With r2SCAN+rVV10 with HSE06 band edges, we obtain for I4/mcm Ir3Si(101) on C2/c LiTa3O8(010) (remark: this method failed a lab check: a barrier's change between two metals on one substrate) a φ_Bn of 1.33 eV and a φ_Bp of 3.58 eV. Calculations on single-layer WSe2 with an amorphous TixHf1−xO2 (x = 0.6) overlayer with r2SCAN with hybrid band edges (remark: a learned potential made the glass; this method failed its lab check) yield a conduction band offset (Ti0.6Hf0.4O2 relative to WSe2) of -0.011 eV and a valence band offset (barrier for holes) of 3.162 eV. With r2SCAN with hybrid band edges, we obtain for GaSb with an amorphous Al0.6Lu0.4O1.5 overlayer (remark: a learned potential made the glass; this method failed its lab check) a conduction band offset (Al0.6Lu0.4O1.5 relative to GaSb) of 2.357 eV and a valence band offset (barrier for holes) of 3.603 eV. With r2SCAN+rVV10 with HSE06 band edges, we obtain for Nb2Se3(10-1) on top of Ca3SnO(110) (remark: this method failed a lab check: a barrier's change between two metals on one substrate) a φ_Bn of 0.74 eV and a φ_Bp of -0.49 eV. With r2SCAN with HSE06 band edges, we obtain for PdZn on top of AlN(10-10) (remark: this method failed its lab check) a φ_Bn of 3.13 eV and a φ_Bp of 2.48 eV. Calculations on Co in place of Ni at the interface of NiSi(101) on Si(111) (1.95×10¹⁴ per cm²) with DFT-HSE06 (remark: an idealized interface; the same calculation in r2SCAN failed its lab check) yield a barrier height for electrons (Φ_B,n) of 0.57 eV and a hole Schottky barrier height of 0.59 eV. Calculations on TiIr3 on top of AlGaAs2(001) with r2SCAN with HSE06 band edges (remark: this method failed its lab check) yield a φ_Bn of 0.76 eV and a φ_Bp of 0.98 eV. Calculations on a Ni(111) coating on CaO(001) (rock salt type) with r2SCAN+rVV10 with HSE06 band edges yield a φ_Bn of 2.82 eV. With r2SCAN+rVV10 with HSE06 band edges, we obtain for TiC(100) on top of CaTiO3(001) (remark: this method failed a lab check: a barrier's change between two metals on one substrate) a φ_Bn of 0.42 eV and a φ_Bp of 3.51 eV. Calculations on amorphous Y0.6Si0.4O1.24N0.31 on 4H-SiC with r2SCAN with hybrid band edges (remark: a learned potential made the glass; this method failed a lab check: barrier for electrons) yield a conduction band offset (Y0.6Si0.4O1.24N0.31 relative to 4H-SiC) of 1.00 eV. Calculations on ScAl3(110) on top of Ca2Nb2O7(110) with r2SCAN+rVV10 with HSE06 band edges (remark: this method failed a lab check: a barrier's change between two metals on one substrate) yield a φ_Bn of 0.42 eV and a φ_Bp of 2.51 eV. With r2SCAN with HSE06 band edges, we obtain for ZrB12 on top of 4H-SiC(000-1) (remark: this method failed its lab check) a φ_Bn of 1.70 eV and a φ_Bp of 1.43 eV. Calculations on a Cu(001) coating on Sr-ended SrZrO3(101) (orthorhombic perovskite type) with r2SCAN+rVV10 with HSE06 band edges yield a φ_Bn of 1.80 eV. Calculations on LaTe(100) on top of Cu3NbS4(110) with r2SCAN+rVV10 with HSE06 band edges (remark: this method failed a lab check: a barrier's change between two metals on one substrate) yield a φ_Bn of 0.58 eV and a φ_Bp of 2.00 eV. Calculations on TiNiGa on top of Ge(110) with r2SCAN with HSE06 band edges (remark: this method failed its lab check) yield a φ_Bn of 0.42 eV and a φ_Bp of 0.23 eV. Calculations on Mo2B(101) on top of YFeO3(001) with r2SCAN+rVV10 with HSE06 band edges (remark: this method failed a lab check: a barrier's change between two metals on one substrate) yield a φ_Bn of 0.89 eV and a φ_Bp of 2.74 eV. Calculations on V3Si on Ge(111) with r2SCAN with HSE06 band edges yield a φ_Bn of 0.57 eV and a φ_Bp of 0.08 eV. With r2SCAN+rVV10 with HSE06 band edges, we obtain for Pt(111) on top of BaF2(111) (remark: this method failed a lab check: a barrier's change between two metals on one substrate) a φ_Bn of 4.64 eV and a φ_Bp of 4.20 eV. With r2SCAN+rVV10 with HSE06 band edges, we obtain for a Rh(111) coating on YAlO3(001) (orthorhombic perovskite type) a φ_Bn of 3.83 eV. With r2SCAN with HSE06 band edges, we obtain for ErGa3 on InP(001) (remark: this method failed its lab check; 4f levels left out) a φ_Bn of -0.17 eV and a φ_Bp of 1.50 eV. Calculations on a RuAl(110) coating on Zr-ended CaZrO3(010) (orthorhombic perovskite type) with r2SCAN+rVV10 with HSE06 band edges yield a φ_Bn of 2.07 eV. Calculations on Sn(100) on top of Ag2SeO4(011) with r2SCAN+rVV10 with HSE06 band edges (remark: this method failed a lab check: a barrier's change between two metals on one substrate) yield a φ_Bn of 0.16 eV and a φ_Bp of 1.87 eV. Calculations on the CuZn(110)/single-layer WS2 junction with r2SCAN+rVV10 with HSE06 band edges (remark: this method failed a lab check: a barrier's change between two contacts, against spectra) yield a φ_Bn of 0.533 eV and a φ_Bp of 1.534 eV. Calculations on P63/mcm Ti5Si3(10-10) on F-43m ZnTe(110) with r2SCAN+rVV10 with HSE06 band edges (remark: this method failed a lab check: a barrier's change between two metals on one substrate) yield a φ_Bn of 1.03 eV and a φ_Bp of 1.01 eV.